| formula | symmetry | system | functional | remark | result | experiment |
|---|---|---|---|---|---|---|
| magnesium hexafluorogermanate | R3̄, #148 | - | r2SCAN | - | wavenumber of the most intense infrared band 621 cm^-1; highest infrared intensity among the vibrational modes 684 km/mol; total infrared intensity 2116 km/mol; maximum polar LO phonon wavenumber 715 cm^-1 | - |
| Ba₃MgSi₂O₈ | P3̄, #147 | mobile electrons | HSE06 + SOC | - | peak τ-scaled power factor σS²/τ at 300 K 12 ×10¹⁰ W/(m K² s); peak τ-scaled power factor σS²/τ at 600 K 30 ×10¹⁰ W/(m K² s); peak τ-scaled power factor σS²/τ at 900 K 39 ×10¹⁰ W/(m K² s) | - |
| Ca₃Al₂Ge₃O₁₂ garnet | - | - | r2SCAN | - | calculated band gap E_g 4.51 eV | optical gap = 6.0 eV (garnet, approximate, absorption edge near 210 nm, diffuse reflectance) |
| thorium diarsenide | Pnma, #62 | - | HSE06 + SOC | - | undoped conductivity σ along lattice vector a divided by scattering time τ at 300 K 22 ×10¹⁸ per Ω m s; undoped conductivity σ along lattice vector a divided by scattering time τ at 600 K 24 ×10¹⁸ per Ω m s; undoped conductivity σ along lattice vector a divided by scattering time τ at 900 K 28 ×10¹⁸ per Ω m s; relaxation-time-normalized electrical conductivity of the undoped crystal parallel to the b axis at 300 K 17 ×10¹⁸ per Ω m s; relaxation-time-normalized electrical conductivity of the undoped crystal parallel to the b axis at 600 K 19 ×10¹⁸ per Ω m s; relaxation-time-normalized electrical conductivity of the undoped crystal parallel to the b axis at 900 K 24 ×10¹⁸ per Ω m s | - |
| La₂MoO₆ | I4₁/acd, #142 | mobile electrons | HSE06 + SOC | - | Seebeck coefficient at 900 K and a carrier concentration of 1e+18 cm⁻³ -771 μV K⁻¹; Seebeck coefficient at 900 K and a carrier concentration of 1e+19 cm⁻³ -573 μV K⁻¹; Seebeck coefficient at 900 K and a carrier concentration of 1e+20 cm⁻³ -375 μV K⁻¹; Seebeck coefficient at 900 K and a carrier concentration of 1e+21 cm⁻³ -183 μV K⁻¹ | - |
| strontium thiogallate | Fddd, #70 | - | r2SCAN | - | maximum polar LO phonon wavenumber 407 cm^-1 | - |
| Ca2AgScTe4 | P2/m | - | HSE06 + SOC | - | Seebeck coefficient along the most conductive principal axis at 600 K without doping 40 μV K⁻¹; Seebeck coefficient along the most conductive principal axis at 900 K without doping -25 μV K⁻¹; undoped Seebeck coefficient along the second-best conducting direction at 600 K -314 μV K⁻¹; undoped Seebeck coefficient along the second-best conducting direction at 900 K -235 μV K⁻¹; intrinsic thermopower along the third most conductive direction at 600 K 619 μV K⁻¹; intrinsic thermopower along the third most conductive direction at 900 K 469 μV K⁻¹ | - |
| LuBiO₂ | R3̄m, #166 | mobile electrons | r²SCAN + SOC | The undoped crystal's own electrons and holes change the coefficient by 10 μV/K or more up to 10²¹ per cm³ at 300 K, up to 10²¹ at 600 K and up to 10²¹ at 900 K, and the second set's often at heavier doping and lower temperature too. Those values, of which some even have their sign reversed, hang on the overlap, and on giving electrons and holes the same relaxation time. r2SCAN can close a real gap. HSE06 gives these bands no gap | peak τ-scaled power factor σS²/τ at 300 K 0.53 ×10¹⁰ W/(m K² s); peak τ-scaled power factor σS²/τ at 600 K 0.13 ×10¹⁰ W/(m K² s); peak τ-scaled power factor σS²/τ at 900 K 0.25 ×10¹⁰ W/(m K² s) | - |
| basic copper iodate | Pnma, #62 | - | r²SCAN+rVV10 | - | formation energy -0.65 eV per atom | - |
| MgSe₂O₇ | P1̄, #2 | - | r2SCAN | - | F_vib(50 K) 77 meV/atom; F_vib(100 K) 75 meV/atom; F_vib(200 K) 65 meV/atom; F_vib(298 K) 48 meV/atom; F_vib(600 K) -39 meV/atom; F_vib(1000 K) -207 meV/atom | - |
| lead chlorobromide | Pnma, #62 | - | r²SCAN+rVV10 | - | energy above the convex hull 0.0 meV/atom; cohesive energy 3.24 eV per atom; crystal density 6.58 g/cm³; spin-orbit-corrected formation energy per atom -1.172 eV per atom | - |
| Cu2MgSiSeS3 | Cm | at 300 K | r2SCAN | - | phonon frequency at which cumulative κ_lat reaches 50% of the total 35 cm^-1; phonon frequency at which cumulative κ_lat reaches 90% of the total 79 cm^-1 | - |